Simulation summary

Within r2SCAN meta-GGA, the 48 Ga atoms in amorphous oxide with a metal composition of In:Ga:Zn = 1:4:1 (defect-free, melt-quenched sample 3) (remark: not checked against measurements; a learned potential made the glass) is found to have a one-sigma scatter of initial-state 1s BE shifts among Ga atoms of 0.18 eV, a minimum initial-state Ga 1s binding energy shift relative to the mean of -0.54 eV and a max. initial-state Ga 1s BE shift (vs. the mean of these Ga atoms) of 0.40 eV.